Computed values

We ran r2SCAN on Li<sub>2</sub>Sr<sub>3</sub>Rh<sub>7</sub>(0001) surface (space group R-3m, no. 166) (another termination) and found that its surface energy γ is 1.15 J/m2. When Be<sub>3</sub>As<sub>2</sub>O<sub>6</sub> (space group I-43m, no. 217) is calculated with r2SCAN, the enthalpy of formation is -2.11 eV per atom.